At the r²SCAN+rVV10 level, the reaction Al* + SnCl4(g) → [1 Sn in Al's place, with 1 Cl adsorbed]* + AlCl3(g) at a top Al atom (originally bonded to 3 O) on bare (0001) surface of α-Al2O3 (1.37 nm² surface cell) (remark: not checked against measurements) shows a ΔE of the conversion reaction of 0.58 eV.